Calculated properties

[DFT-r2SCAN] Ni7Fe5 (space group #123): theoretical density = 8.64 g cm⁻³, E_hull (compound itself excluded from the hull) = 2 meV per atom, crystal binding energy relative to isolated atoms = 4.77 eV atom⁻¹, DOS(EF) = 0.53 per eV per atom
[DFT-PBEsol] Co2Al5 (space group P63/mmc): theoretical density = 4.45 g cm⁻³, E_hull (compound itself excluded from the hull) = -25 meV per atom, DOS(EF) = 0.13 per eV per atom; vs expt.: density 4.329 g/cm³ (X-ray)